Calculated properties

At the LAK on r²SCAN geometries level, an O atom (bonded to 2 In and 1 Ga; 3.80 Å from the defect) at interstitial H (charge +1; as a hydroxyl; nearest metals Ga at 2.3 Å, Zn at 2.4 Å, Zn at 2.5 Å, Ga at 2.6 Å and Zn at 3.2 Å) in amorphous phase of InGaZnO4 (3 K/ps quench) (remark: such values missed their lab check; a learned potential made the glass) shows a C_Q(¹⁷O) of 3.85 MHz. According to DFT-r2SCAN, a vacancy–Ti defect pair (VGe–TiGe) in tetragonal GeO2 (in the lowest-lying minimum on its diffusion path) (remark: a rival form or path lies close; an unsure charge correction; not checked against measurements) has a charge-state -4 relaxation volume, Fermi level pinned to the valence band edge of 14.5 Å3 and a relaxation volume of the defect with charge -4, electron chemical potential at the CBM of -18.4 Å3. According to PBEsol ΔSCF on r²SCAN+rVV10 geometries, a W atom (in F5W; bonded to 5 F, and to 2 O of the surface) of the adsorbed product of the step WF6 → WF5* + F* on O-covered Mo(110) (0.50 ML, threefold sites, 2×1) (coverage 0.89 × 10¹⁴ cm⁻²) (remark: its lab check passed, but had no case like this; its calibration, in a metal, may not carry over; the product may have lower forms; less sure for a transition metal in a compound) has a BE(W 4f7/2) relative to the Fermi edge with single-line experimental calibration of 34.11 eV. According to DFT-r2SCAN, an In atom (bonded to 5 O; 2.99 Å from the defect) at interstitial H (charge -1; as a hydroxyl; nearest metals Ga at 2.5 Å, In at 2.7 Å, In at 3.0 Å, In at 3.0 Å and In at 3.3 Å) in In-Ga-Zn oxide (amorphous, 3:1:1 metal atomic ratio) (remark: such values missed their lab check, which had only other elements; a learned potential made the glass; it may ionize in a larger cell; metals trap two of the electrons, and in HSE06 such forms are almost never as stable as charge +1; includes a lasting rearrangement of the glass) has a ¹¹⁵In NQCC (C_Q) of 192 MHz and a quadrupolar asymmetry parameter ηQ of 0.39. At the DFT-HSE06 level, Fe in an interstitial position (Fe_i) in cubic AlP (remark: a lower state may be missing; less sure for a partly filled d or f shell; this method missed its lab check) shows a (1+/2+) thermodynamic transition level above the valence band edge of 0.66 eV, a (1+/2+) thermodynamic transition level below the conduction band edge of 1.63 eV, a (0/1+) thermodynamic transition level above the valence band edge of 2.09 eV and a (0/1+) thermodynamic transition level below the conduction band edge of 0.20 eV. According to ωB97M-V/SMD//B3LYP-D4, the aqueous oxidation of the Si-Si bond of SiH2(OH)-SiH2OH (a cluster model of silicon) by HO2⁻ (3 further explicit waters, etchant at 1 mol/L, multistep oxidation) (remark: this method missed its lab check; the change with temperature is unreliable) has a Gibbs energy of activation at 80 °C taken as the largest increase from the reactants or any preceding minimum of 33.0 kJ mol⁻¹ and a lg(k/s⁻¹) per bond from Eyring theory at 80 °C and c(etchant) = 1 mol/L of 8.0. According to binary-encounter-Bethe (BEB) theory on Hartree-Fock orbitals with an ωB97M-V threshold, gaseous Ir(acac)(CO)2 (name: (acetylacetonato)dicarbonyliridium) (remark: not checked against measurements; Hartree-Fock's electronic state may differ from DFT's) has a maximum total ionisation cross section by electron impact of 24.0 Å² and an electron impact energy at maximum σ_ion of 86 eV. According to rev-vdW-DF2//r²SCAN+rVV10, the etch reaction NiCl2(s) + 2 Hhfac(g) → Ni(hfac)2(g) + 2 HCl(g) of bulk NiCl2 (R-3m) (remark: only r2SCAN+rVV10 has a lab check's verdict; a structure isn't fully relaxed; another spin state is close in energy) has a ΔE_rxn per atom removed (overall reaction) of 0.96 eV.